DFT-LDA run on ordered Sn0.5Ge2Si0.5N4 (F-43m), O_i^0, 28-atom cell finished: theoretical widest gap near the Fermi level = 1.298 eV, theoretical gap between filled and empty levels = 1.298 eV
HSE run on LaAsO4 (I41/a), Ge substituting for As, 1 in 4 finished: theoretical widest gap near the Fermi level = 5.388 eV, theoretical gap between filled and empty levels = 0.364 eV, net spin moment of the cell = 1 μB, largest spin moment on one atom = 0.240 μB
r²SCAN run on Ba2RuAlO6 (Fm-3m) (remark: not the ground state) finished: theoretical widest gap near the Fermi level = 0.611 eV, theoretical gap between filled and empty levels = 0.611 eV
HISS run on Nb2AsP (Pc), Ta substituting for Nb (next to 1 As and 5 P), 1 in 16 (remark: doubtful: the k-points may have missed a band edge, or a crossing of bands) finished: theoretical widest gap near the Fermi level = 0.452 eV, theoretical gap between filled and empty levels = 0.452 eV